Relaxed structures from a DFT study of WF6 adsorbed on hydroxylated tetragonal SrTiO3(001), SrO-ended, with 3.3 OH that bridge two Sr and 3.3 lattice OH per nm²

They can include metastable forms and reference structures, such as a clean host or a free molecule. Learned potentials proposed many of the starting structures, and made any amorphous part.

A slab (F6H16O64Sr24Ti16W), relaxed in r2SCAN+rVV10 with the first 52 atoms held:
127
Lattice="11.0046 0 0 0 11.0046 0 0 0 34" pbc="T T F"
H 7.202 3.811 5.001
H 1.052 4.454 5.002
H 1.699 9.312 5
H 6.559 9.95 5.001
O 7.132 3.881 5.954
O 1.125 4.382 5.954
O 1.627 9.383 5.953
O 6.628 9.88 5.954
H 8.071 2.937 6.75
H 2.567 8.441 6.75
H 5.689 10.823 6.749
H 0.185 5.322 6.752
O 5.189 0.32 7.47
O 8.568 2.433 7.471
O 10.689 5.822 7.472
O 3.065 7.939 7.47
Sr 2.659 0.046 7.571
O 10.838 0.168 7.592
O 2.918 2.586 7.591
Sr 0.096 2.71 7.569
Sr 5.461 2.849 7.569
Sr 2.797 5.41 7.571
Sr 8.16 5.549 7.572
O 5.336 5.67 7.591
O 8.421 8.091 7.593
Sr 5.598 8.211 7.57
Sr 10.963 8.352 7.569
Sr 8.299 10.91 7.571
O 6.912 4.096 9.231
O 1.341 4.164 9.23
O 1.41 9.598 9.231
O 6.843 9.667 9.232
Ti 10.989 0.018 9.427
O 6.875 1.38 9.446
Ti 2.769 2.735 9.428
O 9.629 4.127 9.438
Ti 5.487 5.519 9.428
O 1.373 6.882 9.445
Ti 8.273 8.237 9.431
O 4.128 9.629 9.438
Ti 5.491 0.014 9.511
O 1.373 1.379 9.488
Ti 8.268 2.739 9.513
O 4.128 4.127 9.488
Ti 10.993 5.516 9.513
O 6.875 6.882 9.488
Ti 2.765 8.243 9.513
O 9.63 9.63 9.49
O 4.135 1.363 9.721
O 9.615 1.387 9.721
O 4.112 6.889 9.72
O 9.636 6.866 9.723
Sr 2.698 0.03 11.442
Sr 0.073 2.709 11.444
Sr 5.432 2.793 11.434
O 2.615 2.925 11.433
O 0.108 5.31 11.428
Sr 8.214 5.566 11.42
Sr 5.548 8.233 11.439
Sr 10.98 8.311 11.437
O 2.615 8.403 11.416
O 8.096 8.419 11.416
O 0.136 10.861 11.421
O 5.673 10.888 11.432
Sr 8.298 10.939 11.444
O 8.09 2.921 11.458
O 5.661 5.317 11.458
Sr 2.779 5.463 11.451
O 4.158 1.389 13.144
O 9.629 6.854 13.122
O 9.604 1.406 13.195
O 4.139 6.883 13.165
O 1.373 1.363 13.328
Ti 8.245 2.756 13.295
O 1.383 6.868 13.329
O 6.902 6.868 13.33
Ti 2.762 8.241 13.346
O 9.626 9.63 13.346
Ti 5.493 0.006 13.37
Ti 10.97 0.028 13.441
Ti 2.758 2.725 13.437
Ti 0.01 5.522 13.378
Ti 5.505 5.51 13.437
Ti 8.278 8.231 13.41
O 4.119 9.631 13.369
O 6.909 1.368 13.531
O 4.125 4.137 13.461
O 9.602 4.099 13.559
O 1.338 4.154 13.624
O 1.404 9.582 13.609
O 6.835 9.649 13.606
O 6.9 4.066 13.69
Sr 2.629 -0.001 15.317
O 10.847 0.143 15.265
O 2.825 2.503 15.261
Sr 5.351 2.754 15.348
Sr 8.237 5.612 15.277
O 5.492 5.748 15.308
O 10.775 5.899 15.331
O 8.438 8.126 15.255
Sr 5.565 8.218 15.277
Sr 10.979 8.377 15.32
O 5.134 0.236 15.357
Sr 0.192 2.702 15.377
Sr 2.795 5.405 15.372
O 3.032 7.942 15.359
Sr 8.272 10.773 15.382
O 8.48 2.457 15.671
H 0.227 5.348 16.089
H 2.554 8.425 16.119
H 5.639 10.746 16.104
H 5.051 5.115 16.657
O 1.12 4.496 16.849
O 1.647 9.341 16.915
O 6.477 9.775 16.881
F 7.034 4.097 17.023
O 4.392 4.559 17.196
F 9.276 4.371 17.308
F 6.552 1.889 17.43
W 8.344 2.662 17.442
F 10.21 2.326 17.748
F 8.532 0.773 17.758
H 0.859 4.423 17.768
H 6.566 10.065 17.791
H 1.691 9.301 17.871
H 4.756 4.413 18.072
F 8.04 3.067 19.249

A slab (F6H16O64Sr24Ti16W), relaxed in r2SCAN+rVV10 with the first 52 atoms held:
127
Lattice="11.0046 0 0 0 11.0046 0 0 0 34" pbc="T T F"
H 7.202 3.811 5.001
H 1.052 4.454 5.002
H 1.699 9.312 5
H 6.559 9.95 5.001
O 7.132 3.881 5.954
O 1.125 4.382 5.954
O 1.627 9.383 5.953
O 6.628 9.88 5.954
H 8.071 2.937 6.75
H 2.567 8.441 6.75
H 5.689 10.823 6.749
H 0.185 5.322 6.752
O 5.189 0.32 7.47
O 8.568 2.433 7.471
O 10.689 5.822 7.472
O 3.065 7.939 7.47
Sr 2.659 0.046 7.571
O 10.838 0.168 7.592
O 2.918 2.586 7.591
Sr 0.096 2.71 7.569
Sr 5.461 2.849 7.569
Sr 2.797 5.41 7.571
Sr 8.16 5.549 7.572
O 5.336 5.67 7.591
O 8.421 8.091 7.593
Sr 5.598 8.211 7.57
Sr 10.963 8.352 7.569
Sr 8.299 10.91 7.571
O 6.912 4.096 9.231
O 1.341 4.164 9.23
O 1.41 9.598 9.231
O 6.843 9.667 9.232
Ti 10.989 0.018 9.427
O 6.875 1.38 9.446
Ti 2.769 2.735 9.428
O 9.629 4.127 9.438
Ti 5.487 5.519 9.428
O 1.373 6.882 9.445
Ti 8.273 8.237 9.431
O 4.128 9.629 9.438
Ti 5.491 0.014 9.511
O 1.373 1.379 9.488
Ti 8.268 2.739 9.513
O 4.128 4.127 9.488
Ti 10.993 5.516 9.513
O 6.875 6.882 9.488
Ti 2.765 8.243 9.513
O 9.63 9.63 9.49
O 4.135 1.363 9.721
O 9.615 1.387 9.721
O 4.112 6.889 9.72
O 9.636 6.866 9.723
Sr 2.692 0.037 11.44
Sr 8.284 0.031 11.428
Sr 0.051 2.726 11.449
O 2.59 2.9 11.419
O 8.075 2.856 11.435
O 0.128 5.382 11.415
Sr 2.776 5.45 11.434
O 5.706 5.394 11.437
Sr 8.22 5.486 11.446
Sr 5.488 8.215 11.424
Sr 0.008 8.3 11.443
O 2.591 8.396 11.402
O 0.127 10.839 11.436
O 5.702 10.86 11.439
Sr 5.47 2.8 11.45
O 8.072 8.426 11.478
O 4.095 6.853 13.141
O 4.102 1.307 13.155
O 9.561 1.335 13.168
O 9.562 6.862 13.21
O 4.152 4.093 13.292
O 9.66 4.103 13.32
O 1.324 6.927 13.338
Ti 2.787 8.271 13.327
Ti 8.251 8.301 13.279
O 4.181 9.531 13.288
Ti 5.505 0.028 13.406
O 1.339 1.43 13.353
Ti 2.797 2.749 13.42
Ti 8.299 2.802 13.396
Ti 0.012 5.561 13.361
Ti 10.992 0.045 13.452
Ti 5.479 5.512 13.464
O 9.682 9.553 13.465
O 6.814 1.388 13.574
O 6.937 4.121 13.626
O 1.363 4.205 13.609
O 6.884 6.947 13.567
O 1.476 9.657 13.603
O 6.961 9.656 13.701
Sr 2.648 0.127 15.32
O 10.902 0.205 15.275
O 2.928 2.635 15.264
Sr 0.153 2.754 15.332
Sr 2.774 5.381 15.332
O 5.23 5.557 15.258
O 10.732 5.829 15.338
O 2.957 7.903 15.347
Sr 5.441 8.232 15.294
O 5.086 10.85 15.32
Sr 8.326 0.135 15.378
O 8.665 2.623 15.359
Sr 8.185 5.53 15.373
Sr 0.17 8.404 15.364
Sr 5.515 2.889 15.46
O 8.578 8.223 15.707
H 5.679 0.294 16.087
H 8.101 3.04 16.137
H 0.193 5.341 16.104
H 2.621 8.485 16.129
O 6.505 1.102 16.84
O 7.241 3.939 16.883
O 1.096 4.433 16.927
O 1.888 9.488 16.913
F 6.815 7.053 17.146
F 6.757 9.342 17.179
W 8.356 8.236 17.493
F 8.88 10.094 17.641
H 6.553 0.774 17.739
F 8.937 6.424 17.719
H 7.295 3.83 17.833
F 10.266 8.278 17.766
H 1.694 9.361 17.843
H 0.935 4.564 17.863
F 7.87 8.264 19.298

A slab (F6H16O64Sr24Ti16W), relaxed in r2SCAN+rVV10 with the first 52 atoms held:
127
Lattice="11.0046 0 0 0 11.0046 0 0 0 34" pbc="T T F"
H 7.202 3.811 5.001
H 1.052 4.454 5.002
H 1.699 9.312 5
H 6.559 9.95 5.001
O 7.132 3.881 5.954
O 1.125 4.382 5.954
O 1.627 9.383 5.953
O 6.628 9.88 5.954
H 8.071 2.937 6.75
H 2.567 8.441 6.75
H 5.689 10.823 6.749
H 0.185 5.322 6.752
O 5.189 0.32 7.47
O 8.568 2.433 7.471
O 10.689 5.822 7.472
O 3.065 7.939 7.47
Sr 2.659 0.046 7.571
O 10.838 0.168 7.592
O 2.918 2.586 7.591
Sr 0.096 2.71 7.569
Sr 5.461 2.849 7.569
Sr 2.797 5.41 7.571
Sr 8.16 5.549 7.572
O 5.336 5.67 7.591
O 8.421 8.091 7.593
Sr 5.598 8.211 7.57
Sr 10.963 8.352 7.569
Sr 8.299 10.91 7.571
O 6.912 4.096 9.231
O 1.341 4.164 9.23
O 1.41 9.598 9.231
O 6.843 9.667 9.232
Ti 10.989 0.018 9.427
O 6.875 1.38 9.446
Ti 2.769 2.735 9.428
O 9.629 4.127 9.438
Ti 5.487 5.519 9.428
O 1.373 6.882 9.445
Ti 8.273 8.237 9.431
O 4.128 9.629 9.438
Ti 5.491 0.014 9.511
O 1.373 1.379 9.488
Ti 8.268 2.739 9.513
O 4.128 4.127 9.488
Ti 10.993 5.516 9.513
O 6.875 6.882 9.488
Ti 2.765 8.243 9.513
O 9.63 9.63 9.49
O 4.135 1.363 9.721
O 9.615 1.387 9.721
O 4.112 6.889 9.72
O 9.636 6.866 9.723
Sr 0.046 2.761 11.448
Sr 5.475 2.793 11.44
O 2.59 2.863 11.435
O 8.129 2.874 11.407
O 5.64 5.333 11.404
O 0.143 5.375 11.409
Sr 8.212 5.531 11.437
Sr 5.575 8.223 11.425
Sr 10.952 8.241 11.44
O 8.157 8.448 11.428
O 5.585 10.834 11.432
Sr 2.768 0.064 11.451
Sr 2.786 5.438 11.45
O 2.613 8.471 11.454
O 0.153 10.827 11.505
Sr 8.245 10.969 11.45
O 4.121 1.333 13.207
O 9.619 1.322 13.228
O 4.104 6.909 13.159
O 6.86 6.868 13.249
O 9.622 6.877 13.179
O 6.857 1.392 13.314
O 4.154 4.114 13.326
O 9.657 4.098 13.306
Ti 0.027 11.003 13.325
Ti 5.545 0.024 13.376
Ti 8.286 2.764 13.356
Ti 0.006 5.521 13.361
Ti 5.504 5.52 13.388
O 1.337 6.92 13.351
Ti 2.757 8.274 13.369
O 1.332 1.399 13.455
Ti 2.793 2.738 13.463
Ti 8.257 8.235 13.466
O 6.858 9.659 13.529
O 6.932 4.107 13.578
O 1.391 4.212 13.585
O 4.125 9.628 13.6
O 9.673 9.637 13.575
O 1.393 9.673 13.699
O 5.387 5.652 15.239
Sr 5.533 8.16 15.234
O 8.498 2.521 15.303
O 2.982 2.666 15.281
Sr 0.077 2.867 15.323
Sr 5.525 2.869 15.325
Sr 2.873 5.378 15.328
Sr 8.111 5.534 15.347
O 10.641 5.687 15.333
O 8.122 8.02 15.266
Sr -0.001 8.191 15.322
Sr 2.71 0.109 15.44
O 5.661 0.347 15.434
O 2.756 7.846 15.387
Sr 8.309 10.978 15.371
O 10.932 0.403 15.753
H 8.041 2.983 16.107
H 0.249 5.322 16.123
H 3.055 8.467 16.086
H 5.231 10.749 16.107
F 9.745 9.545 16.831
F 1.23 9.629 16.827
O 4.297 9.606 16.775
O 7.171 3.847 16.931
O 1.218 4.684 16.892
F 10.888 2.139 17.504
W 10.943 0.07 17.626
F 9.064 0.576 17.705
H 4.098 9.691 17.711
O 1.804 0.642 17.805
H 0.954 4.44 17.781
H 7.349 3.669 17.857
H 1.804 1.479 18.285
F 10.974 9.619 18.814
F 10.85 0.837 19.371

A slab (F6H16O64Sr24Ti16W), relaxed in r2SCAN+rVV10 with the first 52 atoms held:
127
Lattice="11.0046 0 0 0 11.0046 0 0 0 34" pbc="T T F"
H 7.202 3.811 5.001
H 1.052 4.454 5.002
H 1.699 9.312 5
H 6.559 9.95 5.001
O 7.132 3.881 5.954
O 1.125 4.382 5.954
O 1.627 9.383 5.953
O 6.628 9.88 5.954
H 8.071 2.937 6.75
H 2.567 8.441 6.75
H 5.689 10.823 6.749
H 0.185 5.322 6.752
O 5.189 0.32 7.47
O 8.568 2.433 7.471
O 10.689 5.822 7.472
O 3.065 7.939 7.47
Sr 2.659 0.046 7.571
O 10.838 0.168 7.592
O 2.918 2.586 7.591
Sr 0.096 2.71 7.569
Sr 5.461 2.849 7.569
Sr 2.797 5.41 7.571
Sr 8.16 5.549 7.572
O 5.336 5.67 7.591
O 8.421 8.091 7.593
Sr 5.598 8.211 7.57
Sr 10.963 8.352 7.569
Sr 8.299 10.91 7.571
O 6.912 4.096 9.231
O 1.341 4.164 9.23
O 1.41 9.598 9.231
O 6.843 9.667 9.232
Ti 10.989 0.018 9.427
O 6.875 1.38 9.446
Ti 2.769 2.735 9.428
O 9.629 4.127 9.438
Ti 5.487 5.519 9.428
O 1.373 6.882 9.445
Ti 8.273 8.237 9.431
O 4.128 9.629 9.438
Ti 5.491 0.014 9.511
O 1.373 1.379 9.488
Ti 8.268 2.739 9.513
O 4.128 4.127 9.488
Ti 10.993 5.516 9.513
O 6.875 6.882 9.488
Ti 2.765 8.243 9.513
O 9.63 9.63 9.49
O 4.135 1.363 9.721
O 9.615 1.387 9.721
O 4.112 6.889 9.72
O 9.636 6.866 9.723
Sr 2.708 0.017 11.442
Sr 0.059 2.726 11.437
Sr 5.454 2.728 11.427
O 2.635 2.963 11.435
O 0.123 5.339 11.423
Sr 8.275 5.553 11.441
Sr 5.538 8.271 11.445
Sr 10.988 8.296 11.437
O 2.63 8.372 11.412
O 8.072 8.382 11.423
O 0.148 10.848 11.412
O 5.658 10.891 11.411
Sr 8.283 10.944 11.443
O 8.082 2.929 11.451
O 5.666 5.308 11.501
Sr 2.736 5.476 11.459
O 4.139 1.389 13.135
O 9.626 6.869 13.144
O 9.594 1.397 13.177
O 4.157 6.848 13.211
O 1.353 1.389 13.278
Ti 5.524 5.494 13.311
O 1.365 6.895 13.332
O 4.14 9.615 13.321
O 9.651 9.63 13.32
Ti 0.005 0.017 13.397
Ti 5.478 0 13.366
O 6.859 1.407 13.448
Ti 8.255 2.762 13.357
O 9.622 4.136 13.439
Ti 0.006 5.524 13.388
Ti 2.766 8.223 13.376
Ti 8.288 8.256 13.435
Ti 2.749 2.733 13.456
O 6.857 6.868 13.459
O 1.347 4.181 13.639
O 4.157 4.16 13.573
O 1.43 9.603 13.588
O 6.876 9.701 13.566
O 6.891 4.136 13.717
O 10.898 0.138 15.245
O 2.775 2.459 15.246
O 5.12 0.168 15.339
Sr 0.097 2.671 15.307
Sr 5.389 2.676 15.287
Sr 8.22 5.638 15.347
O 3.018 7.97 15.323
O 8.454 8.181 15.252
Sr 5.605 8.358 15.333
Sr 10.976 8.383 15.327
Sr 8.369 10.936 15.277
O 8.569 2.462 15.439
O 10.754 5.878 15.367
Sr 2.608 10.995 15.356
Sr 2.789 5.357 15.524
O 5.487 5.859 15.793
H 8.053 2.933 16.116
H 0.16 5.31 16.125
H 2.541 8.432 16.11
H 5.748 10.824 16.132
F 6.876 3.996 16.699
O 0.922 4.321 16.893
O 1.649 9.299 16.933
O 6.743 10.221 16.866
F 4.357 4.035 16.959
F 5.482 7.597 17.53
W 5.53 5.583 17.658
F 7.391 6.105 17.692
H 1.02 4.426 17.841
H 6.549 9.914 17.754
F 3.67 6.056 17.851
H 1.81 9.136 17.865
O 5.767 4.112 18.852
F 5.57 6.354 19.435
H 5.866 4.476 19.741

A slab (H16O64Sr24Ti16), relaxed in r2SCAN+rVV10 with the first 52 atoms held:
120
Lattice="11.0046 0 0 0 11.0046 0 0 0 30" pbc="T T F"
H 7.202 3.811 5.001
H 1.052 4.454 5.002
H 1.699 9.312 5
H 6.559 9.95 5.001
O 7.132 3.881 5.954
O 1.125 4.382 5.954
O 1.627 9.383 5.953
O 6.628 9.88 5.954
H 8.071 2.937 6.75
H 2.567 8.441 6.75
H 5.689 10.823 6.749
H 0.185 5.322 6.752
O 5.189 0.32 7.47
O 8.568 2.433 7.471
O 10.689 5.822 7.472
O 3.065 7.939 7.47
Sr 2.659 0.046 7.571
O 10.838 0.168 7.592
O 2.918 2.586 7.591
Sr 0.096 2.71 7.569
Sr 5.461 2.849 7.569
Sr 2.797 5.41 7.571
Sr 8.16 5.549 7.572
O 5.336 5.67 7.591
O 8.421 8.091 7.593
Sr 5.598 8.211 7.57
Sr 10.963 8.352 7.569
Sr 8.299 10.91 7.571
O 6.912 4.096 9.231
O 1.341 4.164 9.23
O 1.41 9.598 9.231
O 6.843 9.667 9.232
Ti 10.989 0.018 9.427
O 6.875 1.38 9.446
Ti 2.769 2.735 9.428
O 9.629 4.127 9.438
Ti 5.487 5.519 9.428
O 1.373 6.882 9.445
Ti 8.273 8.237 9.431
O 4.128 9.629 9.438
Ti 5.491 0.014 9.511
O 1.373 1.379 9.488
Ti 8.268 2.739 9.513
O 4.128 4.127 9.488
Ti 10.993 5.516 9.513
O 6.875 6.882 9.488
Ti 2.765 8.243 9.513
O 9.63 9.63 9.49
O 4.135 1.363 9.721
O 9.615 1.387 9.721
O 4.112 6.889 9.72
O 9.636 6.866 9.723
Sr 2.701 0.032 11.438
Sr 0.009 2.721 11.434
Sr 5.511 2.76 11.431
O 2.623 2.946 11.449
O 8.114 2.895 11.389
O 0.15 5.343 11.428
Sr 2.767 5.467 11.447
Sr 8.242 5.491 11.421
Sr 5.549 8.25 11.429
Sr 10.974 8.303 11.433
O 2.63 8.397 11.435
O 8.097 8.429 11.423
O 0.154 10.834 11.432
O 5.631 10.852 11.43
Sr 8.286 10.999 11.432
O 5.609 5.329 11.466
O 4.153 1.393 13.165
O 9.617 1.384 13.172
O 4.155 6.883 13.188
O 9.628 6.855 13.15
Ti 5.478 0.008 13.341
O 1.366 1.367 13.314
Ti 0.018 5.52 13.349
Ti 5.509 5.513 13.321
O 6.879 6.878 13.326
Ti 10.982 0.027 13.415
O 6.866 1.354 13.403
Ti 2.737 2.732 13.447
O 9.639 4.143 13.423
O 1.374 6.888 13.353
Ti 2.763 8.221 13.375
Ti 8.274 8.262 13.411
O 4.125 9.627 13.424
O 9.637 9.628 13.361
Ti 8.248 2.742 13.509
O 6.865 4.121 13.548
O 4.136 4.176 13.566
O 1.42 9.582 13.647
O 6.852 9.674 13.615
O 1.34 4.165 13.653
Sr 8.259 5.577 15.137
O 8.409 8.098 15.249
Sr 2.62 0.028 15.318
O 10.834 0.166 15.273
O 2.789 2.496 15.256
O 8.356 2.622 15.335
Sr 0.011 2.685 15.279
Sr 5.416 2.743 15.278
Sr 5.63 8.293 15.305
Sr 10.949 8.382 15.306
Sr 8.296 10.98 15.272
O 5.164 0.257 15.402
O 5.727 5.827 15.441
O 10.755 5.87 15.39
O 3.07 7.862 15.397
Sr 2.768 5.245 15.518
H 0.131 5.314 16.14
H 2.58 8.372 16.112
H 5.704 10.829 16.141
H 5.358 5.316 16.22
O 1.636 9.344 16.921
O 6.703 9.965 16.932
O 4.558 4.248 17.032
O 0.907 4.266 16.961
H 0.929 4.287 17.919
H 1.696 9.283 17.875
H 6.646 10.014 17.887
H 4.448 4.196 17.981
